Simulation summary

Ba2MgHfS5 (No. 36) by r²SCAN+rVV10 and r²SCAN → elastic constant (C44) 27.8 GPa, elastic constant (C55) 31.1 GPa, elastic constant (C66) 32.7 GPa
Zn5In2Te8 (No. 119) by r²SCAN+rVV10 and r²SCAN → elastic constant (C11) 75.5 GPa, elastic constant (C12) 17.1 GPa, elastic constant (C13) 32.6 GPa, elastic constant (C33) 58.9 GPa, elastic constant (C44) 28.5 GPa, elastic constant (C66) 13.2 GPa
SrCaLaBiO6 (No. 7) by DFT (r2SCAN) → elastic constant (C44) 65.1 GPa, elastic constant (C55) 53.6 GPa, elastic constant (C66) 58.1 GPa, elastic constant (C15) 0.3 GPa, elastic constant (C25) 8.0 GPa, elastic constant (C35) -10.7 GPa
BaMnMoO6 (No. 149) by r²SCAN+U and HSE06 → elastic constant (C11) 211 GPa, elastic constant (C12) 101 GPa, elastic constant (C13) 57.5 GPa, elastic constant (C33) 115 GPa, elastic constant (C44) 33.9 GPa, elastic constant (C15) 18.4 GPa
BaAg2GeSe2S2 (No. 5) by r²SCAN+rVV10 and r²SCAN → elastic constant (C11) 55.7 GPa, elastic constant (C12) 37.1 GPa, elastic constant (C13) 23.3 GPa, elastic constant (C22) 102 GPa, elastic constant (C23) 42.5 GPa, elastic constant (C33) 58.1 GPa
Cu2CdSiSeS3 (No. 8) by DFT (r2SCAN) → elastic constant (C46) -0.4 GPa
InGa2As3 (No. 9) by r²SCAN+rVV10 and r²SCAN → elastic constant (C46) -11.6 GPa
Ti3V2W(PO4)6 (R3) by r²SCAN+U and HSE06 → elastic constant (C11) 225 GPa, elastic constant (C12) 114 GPa, elastic constant (C13) 96.9 GPa, elastic constant (C33) 169 GPa, elastic constant (C44) 70.7 GPa, elastic constant (C14) -2.9 GPa
Cr4OF11 (No. 3) by r²SCAN+U and HSE06 → elastic constant (C46) 4.7 GPa
BaSrMgSi2O7 (P21) by DFT (r2SCAN) → elastic constant (C46) 0.5 GPa
ZnO (P3m1) by DFT (r2SCAN) → elastic constant (C11) 215 GPa, elastic constant (C12) 128 GPa, elastic constant (C13) 109 GPa, elastic constant (C33) 233 GPa, elastic constant (C44) 36.0 GPa, elastic constant (C14) -13.8 GPa
CdSnAsP (No. 9) by r²SCAN+rVV10 and r²SCAN → elastic constant (C46) -0.1 GPa
Be2PN3 (No. 36) by DFT (r2SCAN) → elastic constant (C44) 180 GPa, elastic constant (C55) 165 GPa, elastic constant (C66) 189 GPa
KF·2H2O (No. 26) by r²SCAN+rVV10 and r²SCAN → elastic constant (C11) 39.0 GPa, elastic constant (C12) 22.1 GPa, elastic constant (C13) 18.5 GPa, elastic constant (C22) 33.6 GPa, elastic constant (C23) 23.6 GPa, elastic constant (C33) 36.1 GPa
MgSiAsP (No. 9) by DFT (r2SCAN) → elastic constant (C11) 123 GPa, elastic constant (C12) 43.9 GPa, elastic constant (C13) 60.1 GPa, elastic constant (C22) 123 GPa, elastic constant (C23) 60.2 GPa, elastic constant (C33) 82.3 GPa
ZnInAlSe4 (No. 82) by r²SCAN+rVV10 and r²SCAN → elastic constant (C16) 0.6 GPa
La4Ga6O15 (Ima2) by DFT (r2SCAN) → elastic constant (C44) 66.5 GPa, elastic constant (C55) 36.5 GPa, elastic constant (C66) 38.1 GPa
defect chalcopyrite ZnGa2Se4 (I-4) by DFT (r2SCAN) → elastic constant (C11) 65.9 GPa, elastic constant (C12) 30.8 GPa, elastic constant (C13) 34.3 GPa, elastic constant (C33) 70.5 GPa, elastic constant (C44) 38.2 GPa, elastic constant (C66) 37.4 GPa
Ba4Lu6O13 (Iba2) by DFT (r2SCAN) → elastic constant (C44) 50.6 GPa, elastic constant (C55) 54.8 GPa, elastic constant (C66) 56.4 GPa
BaCu2SnSe4 (CBTSe) (No. 40) by r²SCAN+rVV10 and r²SCAN → elastic constant (C11) 85.6 GPa, elastic constant (C12) 28.3 GPa, elastic constant (C13) 35.7 GPa, elastic constant (C22) 63.0 GPa, elastic constant (C23) 20.7 GPa, elastic constant (C33) 86.4 GPa
Co3FeSe4 (No. 8) by r²SCAN+U and HSE06 → elastic constant (C44) 21.0 GPa, elastic constant (C55) 20.6 GPa, elastic constant (C66) 18.3 GPa
Ag2In2Te3S (No. 5) by r²SCAN+rVV10 and r²SCAN → elastic constant (C44) 18.3 GPa, elastic constant (C55) 12.1 GPa, elastic constant (C66) 21.4 GPa, elastic constant (C15) -6.2 GPa, elastic constant (C25) 1.1 GPa, elastic constant (C35) 4.5 GPa
Pb5ZrTi4O15 (PZT 20/80) (No. 35) by DFT (r2SCAN) → elastic constant (C11) 260 GPa, elastic constant (C12) 66.0 GPa, elastic constant (C13) 73.7 GPa, elastic constant (C22) 262 GPa, elastic constant (C23) 73.7 GPa, elastic constant (C33) 57.9 GPa
CuFeP2O7 (No. 1) by PBEsol+U → elastic constant (C46) 5.4 GPa